DFT results

HSE06 gives BeAu2SiSe4 [I-42m] a volume per atom of 22.2 Å³ per atom.
TM predicts that VGaF6 [R-3] (+2.25% biaxial strain in the (0001) plane) has a volume per atom of 11.9 Å³ per atom.
PET-OMAD-S+D3(BJ) (machine-learned potential) gives InGaAlAs3 [Imm2] a lowest ω_opt(Γ) (< 0 if imaginary) of 50.33 1/cm, an average lattice thermal conductivity at room temperature of 13.89 W/(m·K) and an isotopically pure lattice thermal conductivity κ_pure at room temperature, averaged over x, y and z of 13.95 W/(m·K).
LDA gives LaRh2AsP [I4mm] an E_f of -1.03 eV atom⁻¹.
HSE06 gives MgZnTe2 [P-4m2] (+1% biaxial strain in the (100) plane) a calculated band-gap energy of 2.38 eV.
LDA gives Sr2Mg2SiGe [Pmc21] an E_f of -0.53 eV atom⁻¹.
DD-RSH-CAM predicts that BeHgZn2S4 [R3m] (-1.5% uniaxial strain along [1-100]) has a calculated lowest direct bandgap of 2.411 eV.
PBEsol+D3(BJ) gives AlBN2 [P-4m2] (+0.75% shear strain between [100] and [001]) a calculated band-gap energy of 2.94 eV.
HLE17 predicts that Sn3S5Se [P31m] (+1.5% biaxial strain in the (0001) plane, other dimensions held) has a calculated lowest direct bandgap of 1.744 eV.
r²SCAN+D3(BJ) gives HfZr2TiO8 [I-42m] (+2% biaxial strain in the (001) plane, other dimensions held) a calculated band-gap energy of 3.81 eV.
HSE06 predicts that Rb4NbO4 [C2/m] has a volume per atom of 24.0 Å³ per atom.
r²SCAN+SOC predicts that Sc2HgIn [Fm-3m] has an E_f of -0.56 eV atom⁻¹.